{"compound": "trigonal Si₈C₇Ge", "space_group": "#156", "system": "at 2 GPa", "method": "rev-vdW-DF2", "DOS within ~0.4 eV of EF [states/eV per atom]": 0.108}
{"compound": "tetragonal FeNiB₂", "space_group": "#109", "method": "MS2", "DOS within ~0.4 eV of EF [states/eV per atom]": 0.356, "spin polarization near the Fermi level [%]": -1.97, "maximum local spin moment [μB]": 1.168}
{"compound": "trigonal ZrSi₃C₂Ge₂", "space_group": "#156", "method": "vdW-DF-cx", "DOS within ~0.4 eV of EF [states/eV per atom]": 0.278}
{"compound": "monoclinic Ti₄Nb₂C₃N₃", "space_group": "#6", "method": "DFT-PBEsol", "DOS within ~0.4 eV of EF [states/eV per atom]": 0.335}
{"compound": "monoclinic BaHfAu₈Sb₄", "space_group": "#12", "method": "DFT-PBEsol", "DOS within ~0.4 eV of EF [states/eV per atom]": 0.425}
{"compound": "trigonal In₆NP₃Sb₂", "space_group": "#156", "method": "DFT-PBEsol", "DOS within ~0.4 eV of EF [states/eV per atom]": 0.092}
{"compound": "trigonal CoAl₂", "space_group": "#164", "system": "no spin", "method": "DFT (LDA)", "DOS within ~0.4 eV of EF [states/eV per atom]": 0.663, "E − E(FM start) [meV per Co atom]": 1.19}
{"compound": "orthorhombic ZrHf₃Si₈", "space_group": "#21", "method": "revPBE", "DOS within ~0.4 eV of EF [states/eV per atom]": 0.313}
{"compound": "trigonal Sn₄S₃Se₅", "space_group": "#156", "method": "PBE+D3(BJ)", "remark": "doubtful", "DOS within ~0.4 eV of EF [states/eV per atom]": 0.393}
{"compound": "rhombohedral Sc₃HfCu₈", "space_group": "#160", "method": "r²SCAN+SOC", "DOS within ~0.4 eV of EF [states/eV per atom]": 0.753}
{"compound": "trigonal TaReS₄", "space_group": "#164", "system": "at 6 GPa", "method": "SCAN", "DOS within ~0.4 eV of EF [states/eV per atom]": 0.650}
{"compound": "cubic Ni₂AuSn", "space_group": "#225", "method": "DFT-r2SCAN", "DOS within ~0.4 eV of EF [states/eV per atom]": 0.509}
{"compound": "orthorhombic MnCoNi₂", "space_group": "#47", "system": "-3.6% uniaxial strain along [100]", "method": "DFT-PBEsol", "DOS within ~0.4 eV of EF [states/eV per atom]": 1.303, "maximum local spin moment [μB]": 2.706, "longitudinal stress in uniaxial tension (+) or compression (−) [GPa]": -12.25}
{"compound": "HfZrTi2Se8", "space_group": "Pmm2", "system": "-2% biaxial strain in the (001) plane", "method": "GFN1-xTB (tight binding)", "remark": "doubtful: it relaxed to a cell whose proportions differ from the given one's by over 8%", "DOS within ~0.4 eV of EF [states/eV per atom]": 0.915, "E_strained − E_unstrained [meV atom⁻¹]": 9.224, "direction-averaged in-plane stress σip (positive for tension) [GPa]": -2.978}
{"compound": "orthorhombic Ti₆AlInC₂", "space_group": "#51", "system": "+1.5% biaxial strain in the (100) plane", "method": "DFT (LDA)", "DOS within ~0.4 eV of EF [states/eV per atom]": 0.705}
{"compound": "orthorhombic TiNbO₄", "space_group": "#31", "system": "+2.4% biaxial strain in the (100) plane, other dimensions held", "method": "DFT-PBE", "DOS within ~0.4 eV of EF [states/eV per atom]": 0.411}
{"compound": "tetragonal HfZr₂TaO₈", "space_group": "#115", "method": "DFT-PBEsol", "remark": "doubtful", "DOS within ~0.4 eV of EF [states/eV per atom]": 0.303}
{"compound": "hexagonal TaAl₅", "space_group": "#182", "method": "TPSS", "remark": "doubtful", "DOS within ~0.4 eV of EF [states/eV per atom]": 0.465}
{"compound": "Nb2WMoS8", "space_group": "Pmm2", "system": "+3% uniaxial strain along [100]", "method": "GFN1-xTB (tight binding)", "remark": "doubtful: this method may have relaxed the cell to another structure than the given one", "DOS within ~0.4 eV of EF [states/eV per atom]": 0.580, "E_strained − E_unstrained [meV atom⁻¹]": 5.639, "longitudinal stress in uniaxial tension (+) or compression (−) [GPa]": 3.298}
{"compound": "monoclinic FeNi₂B₃", "space_group": "#12", "system": "+0.75% shear strain between [100] and [010]", "method": "DFT-PBE", "DOS within ~0.4 eV of EF [states/eV per atom]": 0.450, "spin polarization near the Fermi level [%]": -16.92, "maximum local spin moment [μB]": 0.746, "E_strained − E_unstrained [meV atom⁻¹]": 0.212, "shear stress τ [GPa]": 1.124}
{"compound": "hexagonal KCo₂Mg₉", "space_group": "#191", "system": "on the lattice of KCo2In9", "method": "DFT (LDA)", "DOS within ~0.4 eV of EF [states/eV per atom]": 0.665}
{"compound": "ZnNi₂O₄ spinel", "system": "spins alternating (001) planes", "method": "AM05", "DOS within ~0.4 eV of EF [states/eV per atom]": 0.637, "maximum local spin moment [μB]": 0.679}
{"compound": "TaWCN", "space_group": "P3m1", "method": "DFT (LDA)", "DOS within ~0.4 eV of EF [states/eV per atom]": 0.279}
{"compound": "TaWN2", "space_group": "P-6", "method": "DFT-PBEsol", "DOS within ~0.4 eV of EF [states/eV per atom]": 0.471}